First-principles data

HfO2 on SiO2/Si(001), O atom (bonded to 1 Si at 1.56 Å and 1 Hf at 2.01 Å with an angle of 126°; 5.9 Å from the defect's centre; 0.1 Å into the amorphous HfO2 from the SiO2/HfO2 interface nearest the channel's upper face) at an O vacancy (charge 0; 0.9 Å into the amorphous SiO2 from the SiO2/HfO2 interface nearest the channel's upper face) in a stack | r²SCAN ΔSCF on HSE06 geometries (remark: atoms' shifts narrowly missed their lab check; one small model of the interface; includes a wider rearrangement of the stack; its carriers may lie in a trap of the stack's own; atoms move off their sites; a lower structure may be missing) | O 1s core-level shift relative to the same atom in the defect-free structure: 0.04 eV
alpha-quartz SiO2, C_Si-Ge_Si, total spin moment of 1 μB in the -1 charge state and 0 μB in the -2 charge state | HISS (remark: one charge is never the lowest (negative U); the same atoms are lower as another defect) | generalized coordinate change ΔQ, charge states -1/-2: 4.58 amu^½ Å | maximum atomic displacement between charge states -1 and -2: 0.43 angstrom
pristine Ir(111), ordered monolayer of the alcohol C4H10O (R-OH → RO* + ½ H2, R = butyl), 5.24 × 10¹⁴ molecules/cm², 1 per cell | r²SCAN+rVV10 on rev-vdW-DF2 geometries (remark: not checked against measurements; a thicker slab probably binds a little more strongly) | per-molecule reaction energy ΔEr (from the uncoated surface and gaseous reactant, ΔEr < 0 favorable): -0.37 eV
fcc Cu Σ5(210)[001] symmetric tilt grain boundary with substitutional Cl, 30-site bicrystal (narrowest width 3.6 Å, GBs 12 Å apart) with one Cl per 0.14 nm² of GB, stretched normal to the GB plane at 0 K with the lateral cell vectors frozen | RPBE (remark: not checked against measurements; a rearranged structure's, as it gave way in part first, so it may depend much on the loading steps; usually a few % past an instability) | ideal strength in tension, taken as the highest normal stress: 10.6 GPa
amorphous In-Ga-Zn-O (In:Ga:Zn = 3:2:1), O atom (bonded to 2 In, 1 Ga and 1 Zn; 3.55 Å from the defect) at interstitial H (charge -1; as H on metal; nearest metals Ga at 1.7 Å, In at 2.1 Å, In at 2.1 Å, In at 2.9 Å and Ga at 3.2 Å) | HSE06 on r²SCAN geometries (remark: such values missed their lab check; a learned potential made the glass; usually not the lowest form at this charge) | nuclear quadrupole coupling constant C_Q of ¹⁷O: 2.98 MHz
the reaction CHCHCHCHC* → CHCHCHC* + CH* on Si-terminated HfSi(210) (axes b < c < a) | rev-vdW-DF2 (remark: this method missed its lab check; the barrier may be too low, as DFT didn't follow the whole path) | forward barrier Ea,fwd, referenced to the adsorbed reactant: 1.11 eV
gas-phase dissociative ionization e⁻ + SeMe(NiPr2) → SeMe⁺ + NiPr2 + 2 e⁻ | B2GP-PLYP-D3(BJ)//ωB97X-D3(BJ) (remark: not checked against measurements) | thermochemical threshold at 0 K: 10.78 eV
GaSe 4-layer slab, AbbA/BccB/CaaC/AbbA stacking, stacking listed bottom to top, anions in uppercase | optB86b-vdW (remark: not checked against measurements; sensitive to the choice of valence shells) | interlayer binding energy per van der Waals gap: 18.73 meV/Å²
Hf(NMe2)4 adsorbed on bare tetragonal SrTiO3(001), SrO-ended, non-dissociative adsorption, θ = 0.83 nm⁻² | r²SCAN+rVV10 (remark: the real surface's reconstruction is left out) | largest change in C–N bond distance upon adsorption: 0.011 angstrom
amorphous In-Ga-Zn oxide (In:Ga:Zn = 2:3:1), O atom (neighbours Ga at 1.91 Å (which has 5 O), Zn at 1.95 Å (4 O), Zn at 1.98 Å (4 O), In at 2.20 Å (6 O)), defect-free, quenched sample 3, 1 eV broadening, energy scale calibrated to ZnO's measured peak | r²SCAN with a full core hole (remark: not checked against measurements; a learned potential made the glass) | O K-edge XAS cross section at the maximum of the sole peak: 1.21 Mb
4H-SiC (space group #186), Ir_Si, 4H polytype, charge 0, spin 1/2, on the hexagonal site of Si, about Cs symmetry, nucleus: Ir with 4 C at 1.99 to 2.05 Å, part of the defect and with the most spin | DD-PBE0 on HSE06 geometries (remark: transition-metal guests' couplings missed their lab check; the orbital term is left out, and may be large; the isotropic part lacks core polarization) | anisotropic ¹⁹³Ir hyperfine constant b (A∥ = a + 2b): 26.3 MHz
hexagonal La2O3 (space group P-3m1), C on O's site, net spin 1 μB at charge +5 and 0 μB at charge +4, in a metastable form at charge +5 | HSE06 (remark: it has rearranged away from the named sites; one charge is never the lowest (negative U); an unsure charge correction; from an extrapolated curve; such values missed their lab check) | relaxation energy in charge state +5, from the equilibrium geometry of charge state +4: 1.32 eV | Huang–Rhys factor on the q = +5 potential energy surface, starting from the q = +4 structure: 45
AbC AbC parallel bilayer of CdI2-structured CaCl2, stacking listed bottom to top, anions in uppercase | rev-vdW-DF2 (remark: not checked against measurements) | interlayer distance between facing atomic planes: 2.973 angstrom | ω_shear (rigid layers): 19.3 cm-1 | rigid-layer compressional mode frequency: 37.5 cm-1
copper at the coherent interface between Rh(111) and Ru(0001), one impurity atom per 0.75 nm², near-coincidence match of 1:1 surface cells, in-plane rotation 0°, misfit accommodated by straining the ruthenium -0.6% and -0.6% | PBEsol (remark: the same calculation in r2SCAN missed its lab check; an idealized interface, with no sites tried inside the Ru; the conductor would break within itself first) | effect of solute on work of separation, per solute atom, Rice-Wang (positive = cohesion-enhancing, negative = embrittling), Rh-side fracture surface carrying the solute: -0.34 eV
fluorinated monoclinic HfO2(-111) surface at a F coverage of 18.3 nm⁻², ligand transfer F* + SiF2Cl2 → Cl* + SiF3Cl, which hands Cl to a top Hf atom (originally bonded to 5 F and 3 O), 1.31 nm² supercell | r²SCAN+rVV10 (remark: not checked against measurements; the starting site has a lower form; the surface is metastable, as it has a lower form) | reactant adsorption energy before reaction (negative means binding): -0.55 eV | reaction energy before product desorption, relative to the separated reactants: -0.12 eV | overall reaction energy for the lowest-energy surface structure found, separated reactants to separated products: -0.13 eV
reaction MoI4* → MoI3* + I* on Si-terminated Mo3Si(110) precovered with 7.4 CH3 per nm², supercell area of 1.35 nm² | r²SCAN+rVV10//rev-vdW-DF2 (remark: the same calculation in rev-vdW-DF2 missed its lab check on clean surfaces' barriers; the layer has a lower arrangement that the search missed; the layer rearranges into a higher form than its reference, and a lower one may exist; any barrier to entering the layer is left out; only an estimate, as no saddle converged) | transition-state energy relative to the gas-phase reactant: -0.26 eV
MgO (space group Fm-3m), Cd on Mg's site, charge +1, spin 1/2, about D2h symmetry, nucleus: Mg with 6 O at 2.06 to 2.15 Å, 2.15 Å from the atom with the most spin, mean of 4 alike | DD-PBE0 on HSE06 geometries | magnesium-25 quadrupole coupling constant eQV_zz/h: 1.61 MHz | net spin within the atom's Voronoi cell: -0.004 electrons
single W adatom on the Mo(110) surface whose outermost layer is one-quarter Ge | r²SCAN+rVV10 (remark: the added element's arrangement is assumed) | adatom–Mo bond length (shortest) at the most stable site: 2.40 angstrom | elevation above the unadsorbed surface's outermost atom at the energetically lowest site: 1.34 angstrom | Bader partial charge at the energetically preferred site: -0.14 e | magnitude of the adatom's Hirshfeld magnetic moment (spin only) at the lowest-energy site: 0.00 Bohr magnetons
HfO2 (polar orthorhombic Pca2₁) doped with Lu on 6.25% of the cation sublattice and charge-balanced by vacancies on 1.56% of O sites, ε = +2% (biaxial), (111) film, Hf30Lu2O63 SQS supercell, uniform P reversal, spacer and polar layers trading places | PBEsol (remark: not checked against measurements; another path to the same state is lower) | switching barrier Eb: 73.7 meV per formula unit
Si (space group #227), cobalt on the silicon site at the undissociated 60° dislocation, Burgers vector 1/2⟨110⟩, line along ⟨110⟩, glide plane (111), core structure: glide set, with a 5/7 ring and its core atoms paired along the line, one defect per 15.4 Å of line | r2SCAN (remark: this method missed its lab check) | dislocation binding energy for a Fermi level 0.21 eV above the valence band maximum, positive if attractive: 1.48 eV | dislocation binding energy for a Fermi level 0.34 eV above the valence band maximum, positive if attractive: 1.48 eV
alpha-Al2O3 (space group R-3c), Ga on Al's site next to N on O's site, charge 0, spin 1/2, about C1 symmetry, nucleus: Al with 5 O at 1.84 to 2.02 Å and 1 N at 2.03 Å, 2.03 Å from the atom with the most spin | DD-PBE0 on HSE06 geometries | aluminum-27 nuclear quadrupole coupling eQV_zz/h: -2.76 MHz | net spin within the atom's Voronoi cell: 0.011 electrons
HCO on EtCp-precovered Ru(10-15) (1.8 EtCp/nm²), supercell area of 1.69 nm² | r²SCAN+rVV10//rev-vdW-DF2 (remark: the same calculation in rev-vdW-DF2 missed its lab check on clean surfaces) | formation energy referenced to gas-phase CH4, H2O and H2: 0.89 eV
one adsorbed nickel atom at a step with a triangular microfacet (B type) on the (0001) surface of magnesium | RPBE (remark: the same calculation in r2SCAN+rVV10 missed its lab check on barriers; the adatom is metastable, as it's lower once it enters or rearranges the surface) | terrace migration energy for hopping, upper terrace: 0.082 eV | Ed for hopping along the lower side of the step edge: 0.265 eV | hopping barrier for interlayer transport down the step, measured from the upper-edge site: 0.635 eV | EES (hopping), descent saddle relative to terrace saddle: 0.494 eV | Eex for descent of the step (from the upper edge): 0.000 eV | additional step-edge barrier for exchange descent, taken as descent saddle energy minus terrace saddle energy: -0.140 eV
β-Ga2O3 (space group #12), Li_Ga-Li_Ga, charge -1, spin 1/2, on the Ga site with 4 O at a mean 1.84 Å and the Ga site with 4 O at a mean 1.84 Å, about C2 symmetry, nucleus: Ga with 4 O at 1.83 to 1.86 Å, 1.84 Å from the atom with the most spin, mean of 2 alike | PBEsol on HSE06 geometries (remark: the isotropic part lacks core polarization) | ⁶⁹Ga isotropic hyperfine coupling: -59.7 MHz | Ga-69 dipolar hyperfine constant A_dip (A∥ = A_iso + 2A_dip): 1.46 MHz